orthorhombic Sn3GeO8 [Pmmm, #47] / MS1 / calculated energy band gap 1.23 eV